Calculated properties

According to CHGNet 0.3.0 (machine-learned potential), Ru$_{2}$Si in Fm$\bar{3}$m, cubic (at p = 8 GPa) has a cell volume per atom of 14.7 Å³ per atom.